gaseous V(NtBu)Br3⁺, doublet, cation of: tribromo(tert-butylimido)vanadium; ωB97X-D3(BJ); interatomic distance d(V-N): 1.657 Å; shortest center-to-ligand V-Br distance: 2.227 Å; maximum V–Br distance (central atom to ligand): 2.232 Å; minimum Br-V-Br angle: 111 deg; max. bond angle Br-V-Br: 116 deg; minimum Br-V-N angle: 99 deg
encounter complex of the gas-phase protolysis V(N(CH3)2)4 + CH3OH → V(N(CH3)2)3(CH3O) + HN(CH3)2, doublet; ωB97X-D3(BJ); distance between the V and N atoms whose bond is broken in the reaction: 1.89 Å; bond order (Mayer) of the V–N bond broken on going from reactants to products: 0.82; distance between the H and O atoms whose bond is broken in the reaction: 0.98 Å; bond order (Mayer) of the H–O bond broken on going from reactants to products: 0.91; distance between the V and O atoms that become bonded in the reaction: 3.90 Å; bond order (Mayer) of the V–O bond formed on going from reactants to products: 0.02
transition state of the gas-phase protolysis V(N(CH3)2)4 + N2H4 → V(N(CH3)2)3(NH2NH) + HN(CH3)2, doublet path; ωB97X-D3(BJ); length of the V-N bond being cleaved: 2.12 Å; MBO of the breaking V–N bond: 0.55; length of the H-N bond being cleaved: 1.36 Å; MBO of the breaking H–N bond: 0.39; V-N distance (forming bond): 2.20 Å; Mayer bond order between the bond-forming V and N atoms: 0.63
product-side complex of the gas-phase protolysis V(N(CH3)2)4 + HCOOH = V(N(CH3)2)3(HCOO) + HN(CH3)2, doublet; ωB97X-D3(BJ); distance between the V and N atoms whose bond is broken in the reaction: 2.35 Å; bond order (Mayer) of the V–N bond broken on going from reactants to products: 0.29; distance between the H and O atoms whose bond is broken in the reaction: 2.27 Å; bond order (Mayer) of the H–O bond broken on going from reactants to products: 0.00; distance between the V and O atoms that become bonded in the reaction: 2.22 Å; bond order (Mayer) of the V–O bond formed on going from reactants to products: 0.83